Computed values

PBEsol gives Zr2Ti3N5 [C2/m] (at 1.5 GPa) a density of states within about 0.2 eV of the Fermi level of 0.396 states/eV per atom.
r2SCAN+rVV10 gives Cu2CdPbSe4 [P4mm] a density of states within about 0.2 eV of the Fermi level of 0.410 states/eV per atom.
PET-MAD-S 1.6 (machine-learned potential) predicts that Tl2Pb2CuO6 [I4/mmm] (at 5 GPa) has a volume of 14.1 Å³ per atom.
PBEsol predicts that hexagonal Sc2InGaO6 [P-6m2] has an elastic Debye temperature of 518.6 K.
PBE gives tetragonal Sr2ZrNbO6 [P4/mmm] (at 3 gigapascals) a volume of 13.7 Å³ per atom.
SevenNet-0 (machine-learned potential) predicts that tetragonal Sr2HfNbO6 [P4/mmm] (remark: without LO-TO splitting) has a top optical phonon of 679 cm⁻¹.
rVV10 predicts that monoclinic Ge4SSe2Te [Pm] (Pm atomic arrangement with 67% mixed pairs) has a volume of 25.6 Å³ per atom.
revPBE+D3(BJ) gives monoclinic Zn2GeSiN4 [Pc] (biaxially strained by -1.5% in the (010) plane) a hole mass (harmonic mean over directions) of 1.073 m_e.
r2SCAN gives cubic rubidium sulfide (remark: without LO-TO splitting) a top optical phonon of 148 cm⁻¹.
mBJ gives trigonal B3PAsSb [P3m1] a theoretical band gap of 0.91 eV.
PBE gives rhombohedral K2ClBr [R-3m] (under uniaxial strain of +3% in the [11-20] direction) a lowest optical phonon at the zone centre (negative if imaginary) of 77.49 cm⁻¹.
PET-OMAD-S+D3(BJ) (machine-learned potential) predicts that monoclinic W3MoS6Te2 [Pm] (biaxially strained by -0.75% in the (001) plane) has an energy relative to the unstrained cell of 1.589 meV/atom and a mean in-plane stress, positive in tension of -1.877 GPa.